| Formula | Symmetry | Theory | Remark | Alloy formation enthalpy from the Cmcm parent compounds RbInSe and TlInSe [meV per atom] |
|---|---|---|---|---|
| RbTlIn2Se2 | #2 | DFT-PBEsol | doubtful: the cell and its end members may not have kept one structure | -15.37 |